Computed values

PBEsol + Landauer transport gives the bcc W Σ3 (112)[1-10] coherent twin boundary with Mo at the boundary (W-site substitution, solute areal density 8.13 nm⁻²) (remark: the same calculation in r2SCAN missed its lab check on pure metals' clean boundaries; the functionals differ widely on the added resistance; may not be converged) a solute contribution to the specific grain boundary resistance of 0.024 fΩ m², a resistance–area product (RA) of 0.988 fΩ m², a mean reflection coefficient for electrons of 47.7 % and an areal Landauer conductance of 0.4824 ×10¹⁵ S/m².
rev-vdW-DF2 predicts that an ordered monolayer of the alcohol C8H18O (R-OH → RO* + H*, R = octyl, H* on a surface anion) on unmodified ZrO<sub>2</sub>(-111) in the monoclinic phase (molecular coverage 4.51 nm⁻², 2 per periodic cell) (remark: this kind of calculation missed its lab check; protons moved, so the layer isn't quite the equation's product) has a d<sub>SAM</sub> (top uncoated-surface atom to top adsorbate atom, excl. H) of 9.0 Å.
DFT-r2SCAN gives a substitutional Os dopant (Os<sub>Re</sub>) in hexagonal rhenium (#194) (remark: not checked against measurements) a solution energy of Os relative to bulk Os of -0.28 eV.
r2SCAN+rVV10 gives a loss peak (mostly the O-H stretch of hydrogen-bonded OH bonded to Hf and Si) in the infrared difference spectrum (after less before, reacting groups only, field normal to the surface, 20 cm-1 line width) of the step O-H* + O-HfI3* → (O)2HfI2* + HI (earlier: HfI4 binds at O-H and loses I as HI) on amorphous SiO<sub>2</sub> with 4.1 OH/nm² (supercell cross-section 1.5 nm²) (remark: such values missed their lab check in r2SCAN+rVV10; one small patch, and a learned potential made the glass; the product may have lower forms) a harmonic frequency of 3431 cm^-1.
rev-vdW-DF2 gives a bilayer of PtSSe (Se-Pt-S from the bottom) on H-MoTe2 in AbA BaC stacking (sites lettered from the bottom, anions in capitals, strained to a common lattice) (remark: not checked against measurements) a dipole potential step (upper vacuum relative to lower vacuum) of -853.5 mV, an interlayer C-mode frequency (rigid-layer approximation) of 15.9 cm^-1 and an interlayer breathing mode frequency in the rigid-layer approximation of 26.7 cm^-1.
DFT-r2SCAN predicts that an ordered alloy with Al on 1 of 16 Cu sites in Cu (Fm-3m) (neutral Cu15Al cell of symmetry Im-3m, in tension along [110], other stresses relaxed) has a lateral strain in the [001] direction at 1% elongation of -0.9 %, a lateral strain in the [001] direction at 2.5% elongation of -2.2 %, a lateral strain in the [001] direction at 5% elongation of -4.6 %, a lateral strain in the [001] direction at 6.2% elongation of -6.1 %, a lateral strain in the [001] direction at 6.9% elongation of -6.9 % and a lateral strain in the [001] direction at 7.5% elongation of -7.5 %.
DFT-PBEsol gives the band of the symmetric W-F stretch of F bonded to Mo and W (mixed with the Mo-F stretch of F bonded to Mo and W; one mode per cell) at the reacting site after the step WF4* → WF3* + F* (earlier: WF6 dissociates at its bond to F, then the fragment gives F to the face) on Mo(110) (clean) (supercell cross-section 1.1 nm²) (remark: the product may have lower forms) a d<sub>avg</sub> of the bonds involved in the stretching mode of 1.990 Å.
r2SCAN+rVV10//rev-vdW-DF2 predicts that Al(N(CH3)2)(EtCp) adsorbed on Al/Ru-terminated RuAl(110) (remark: the same calculation in rev-vdW-DF2 missed its lab check; an adsorbate's ring lies on the surface, and has nearly left its metal; some starts fell apart, so it may be short-lived; the slab's lower magnetic state isn't used) has a formation energy ΔE<sub>f</sub> with respect to solid aluminum and gaseous CH<sub>4</sub>, NH<sub>3</sub> and H<sub>2</sub> of 6.36 eV.
r2SCAN+rVV10 gives the band of the N-C stretch of CH3 bonded to N (mixed with the N-C stretch of CH2 bonded to C and N; rock of CH3 bonded to C; the highest in wavenumber of 3 such; one mode per cell) at the reacting site after the step Hf(NEtMe)4 → Hf(NEtMe)3* + NEtMe* on clean Ge(100)-p(2×2) with buckled dimers (supercell cross-section 1.3 nm²) (remark: not checked against measurements; the product may have lower forms) a surface-normal component of the infrared intensity per cell of 0.1 km/mol.
r2SCAN+rVV10 gives the etch step (*N)SiF3 + HF(g) + HF(g) → *NH + HF(g) + SiF4(g) (HF breaking the last Si-N back bond, with a second HF as the proton's relay; once the site has reacted with 2 HF) on amorphous Si<sub>3</sub>N<sub>4</sub> functionalized with NH<sub>2</sub> (4.3/nm²) and NH (4.3/nm²) (four-coordinate Si site, Si-F = 1.57/1.58/1.59 Å and Si-N = 1.68 Å in the initial state, 1.68 Å bond dissociates, 1.16 nm² periodic cell) (remark: one patch of a glass that a learned potential made; one site of one small amorphous model; the reference surface relaxed to a lower form; the surface is metastable, as it has a lower form) a vacuum-aligned HOMO level of the starting slab of -5.09 eV and a lowest unoccupied level of the slab relative to the vacuum level before reaction of -0.94 eV.
optB86b-vdW on r2SCAN geometries gives Hf diffusion by exchange with a vacancy in tetragonal Al<sub>3</sub>Ru<sub>2</sub> (#139) (Hf substituting for Ru together with an Ru vacancy as the initial state, whose lowest-energy solute-vacancy complex places Hf on an Al site) (remark: not checked against measurements; an upper bound; activation energies built on it missed their lab check) an activation energy for migration within the (001) plane of 3.02 eV, an upper limit on the migration energy for diffusion in all three dimensions of 6.55 eV and a highest saddle-point energy for solute jumps, relative to the most stable solute–vacancy pair of 1.70 eV.
rev-vdW-DF2 with spin-orbit coupling predicts that an AbbA-BccB-CaaC-BccB-stacked 4-layer GaSe (stacking listed bottom to top, anions in uppercase) (remark: not checked against measurements) has a ΔV (electrostatic potential averaged over atomic sites, layer 2 − layer 1, counted from the bottom) of -12.4 mV, a ΔV (electrostatic potential averaged over atomic sites, layer 3 − layer 2, counted from the bottom) of -25.0 mV and a ΔV (electrostatic potential averaged over atomic sites, layer 4 − layer 3, counted from the bottom) of 13.6 mV.
TASK predicts that interstitial O near the interface of amorphous HfO2 on amorphous InGaZn4O7 (4.0 Å into the amorphous InGaZn4O7 from interface 2, bonded to 1 O at charge +2, bonded to 4 Zn at charge -2) (remark: one site in one model; the glass itself may hold the carrier; the same calculation in HSE06 missed its lab check) has a (0/-2) charge transition level above the VBM of amorphous InGaZn<sub>4</sub>O<sub>7</sub> of 0.68 eV.
ωB97M-V//ωB97X-D3(BJ) predicts that the gas-phase ligand exchange Cu(iPr-amd) + SiCl4 → CuCl + SiCl3N(C(CH3)(NCH(CH3)2))(CH(CH3)2) (iPr-amd: N,N'-diisopropylacetamidinate) has an Eckart tunnelling factor κ at 100 °C for the highest TS of 1, an Eckart tunnelling factor κ at 200 °C for the highest TS of 1, an Eckart tunnelling factor κ at 300 °C for the highest TS of 1 and an Eckart tunnelling factor κ at 400 °C for the highest TS of 1.
DFT-HSE06 predicts that a pair made of substitutional Cd on the Ga site and a P vacancy (Cd<sub>Ga</sub>–V<sub>P</sub>) in gallium monophosphide (charge +1, spin 1/2, about Cs symmetry, nucleus: Cd with 3 P at 2.49 Å, part of the defect, 3.96 Å from the atom with the most spin) (remark: this charge is never the stable one; the isotropic part lacks core polarization) has an A<sub>iso</sub>(¹¹¹Cd) of -79.2 MHz and an axial hyperfine parameter b of ¹¹¹Cd (defined by A∥ = a + 2b) of -26.7 MHz.
DFT-r2SCAN predicts that an O atom (bonded to 1 In, 1 Ga and 2 Zn; 2.63 Å from the defect) at an O vacancy (charge 0; the missing O was bonded to 2 In and 1 Ga; nearest metals Zn at 1.5 Å, Ga at 1.8 Å, In at 2.2 Å, In at 2.4 Å and In at 3.7 Å) in amorphous In-Ga-Zn-O (In:Ga:Zn = 1:2:1) (remark: such values missed their lab check; a learned potential made the glass) has a C_Q(¹⁷O) of -4.81 MHz and an electric field gradient asymmetry parameter of 0.61.